MACE-MPA-0 (machine-learned potential) gives disilver sulfide in #63 (remark: doubtful: it relaxed to a cell whose proportions differ from the given one's by over 8%; without LO-TO splitting) a top optical phonon of 319 cm⁻¹. PET-MAD-S 1.6 (machine-learned potential) predicts that Rb$_{5}$PI$_{2}$ in #123 (remark: doubtful: it relaxed to a cell whose proportions differ from the given one's by over 8%; without LO-TO splitting) has a top optical phonon of 129 cm⁻¹. rigid-ion Morse (force field) predicts that fluorite TiO2 in Fm-3m (remark: without LO-TO splitting) has a top optical phonon of 678 cm⁻¹. Measurements on TiO2 (rutile, P42/mnm) find a highest zone-centre phonon of 826 cm⁻¹ (Raman-active B2g mode). SevenNet-l3i5 (machine-learned potential) gives AuZnAl in #216 (remark: without LO-TO splitting) a top optical phonon of 187 cm⁻¹. PET-OMat-S (machine-learned potential) gives YSc$_{3}$InN$_{5}$ in #160 (remark: without LO-TO splitting) a top optical phonon of 610 cm⁻¹. PBE predicts that tetragonal LaOF in P4/nmm (remark: without LO-TO splitting) has a top optical phonon of 484 cm⁻¹. LDA gives a nanosheet of MoSTe (both in-plane lattice constants changed by -1.5%) (remark: without LO-TO splitting) a top optical phonon of 428 cm⁻¹. PBE gives CdGeNAs in #156 (remark: without LO-TO splitting) a top optical phonon of 655 cm⁻¹. PBEsol gives TiW in #11 (+1.5% (001) biaxial strain) (remark: without LO-TO splitting) a top optical phonon of 266 cm⁻¹. PBE predicts that BiCu$_{2}$InO$_{4}$ in #10 (remark: without LO-TO splitting) has a top optical phonon of 607 cm⁻¹. PET-OMat-S (machine-learned potential) predicts that ordered Cd$_{0.25}$Zn$_{0.75}$S in #156 (remark: without LO-TO splitting) has a top optical phonon of 329 cm⁻¹. r²SCAN predicts that magnesium tin nitride in #160 (in the MgGeN$_{2}$ lattice) (remark: without LO-TO splitting) has a top optical phonon of 788 cm⁻¹.